Task: estimate the HSE06 result for PbSn4SeTe4 (I4mm) (+3% biaxial strain in the (100) plane).
Answer: calculated energy band gap 0.25 eV

Q: What does SevenNet-l3i5 (machine-learned potential) give for ZnNi2Y (R-3m)?
A: The wavenumber of the lowest-lying optical phonon at the Brillouin zone centre (negative if imaginary) is 73.71 cm-1.

Experiment gives Al2MgC2 (P-3m1) a = 3.368 Å.
Q: What does r²SCAN give for T2-Al2MgC2?
A: The length of lattice vector a is 3.369 Å, the c-axis lattice parameter is 5.772 Å, the mass density is 2.993 g/cc and the avg. NN distance rNN is 2.099 Å.

Task: estimate the HSE12s result for NiCu2Mo (P4/mmm) (remark: doubtful: a missing or small moment may come from starting with too little spin, or none).
Answer: volume 12.7 Å^3/atom

Task: estimate the r²SCAN result for AlMo4TiC2 (P-6m2).
Answer: electronic DOS in a window of about ±0.2 eV centered on the Fermi energy 0.540 states/eV per atom

Task: estimate the PBEsol result for ZrAlCN (R3m).
Answer: wavenumber of the lowest-lying optical phonon at the Brillouin zone centre (negative if imaginary) 166.6 cm-1

Q: What does r2SCAN+D3(BJ) give for HgGaI4 (P-1)?
A: The wavenumber of the lowest-lying optical phonon at the Brillouin zone centre (negative if imaginary) is 14.33 cm-1.

Task: estimate the PET-MAD-S 1.6 (machine-learned potential) result for ordered Ba0.75Sr0.25HfO3 (Amm2) ((001) plane strained biaxially by +3.6%) (remark: doubtful).
Answer: E(ε) − E(0) 35.17 meV atom⁻¹ and average in-plane normal stress (+ tensile, − compressive) 10.52 GPa

Task: estimate the PBEsol result for stannite-type copper zinc germanium sulfide (+0.8% [001] uniaxial strain).
Answer: volume 18.2 Å^3/atom

Q: What does PBEsol give for AlCu2Ag (Ama2) (constrained to the AgCu2Sn lattice)?
A: The dimensionless electron–phonon coupling λel-ph is 0.546 and the electronic mean free path at room temperature is 8.518 nm.

Task: estimate the r²SCAN result for ordered ScMg0.5Zn0.5 (P4/mmm).
Answer: calculated energy band gap 0.00 eV

Q: What does r2SCAN+D4 give for AgInAt4 (I-4) (+1.6% biaxial strain in the (001) plane, other dimensions held)?
A: The direction-averaged optical dielectric constant is 4.777 and the direction-averaged n(0) is 2.186.